At the r2SCAN+rVV10 level, an adsorbed Ag monomer at a type-B step (triangular microfacet) on Au(111) shows an energy at the step's foot relative to the terrace of -0.587 eV.
At the HSE06 level, the C–La complex (C_O–La_Hf) in ordered Hf0.5Zr0.5O2 (space group No. 7) (polar orthorhombic phase, Hf and Zr in alternate (001) planes, charge 0, spin 1/2, on the O site with 2 Hf and 2 Zr at a mean 2.19 Å, about C1 symmetry, nucleus: O with 2 Hf at 2.02 to 2.23 Å and 1 Zr at 2.14 Å, 2.83 Å from the atom with the most spin) (remark: this charge is never the stable one) shows a net p spin on the atom (in its PAW sphere) of 0.015 electrons.
At the HSE06 level, the La–Lu complex (La_Hf–Lu_Hf) in baddeleyite-type hafnia (charge -1, spin 1/2, about C1 symmetry, nucleus: Hf with 7 O at 2.01 to 2.32 Å, 2.07 Å from the atom with the most spin) (remark: this charge is never the stable one; the isotropic part lacks core polarization) shows an isotropic ¹⁷⁷Hf hyperfine coupling a of -25.0 MHz and an axial ¹⁷⁷Hf hyperfine coupling b (A∥ = a + 2b) of -1.02 MHz.
According to r2SCAN, P_i in amorphous Ru70Ta30 (relaxed from the largest voids, mean over sites) (remark: this method missed its lab check; a learned potential made the glass; single hops understate the barrier to diffusion) has a barrier of the easiest single hop of 1.12 eV.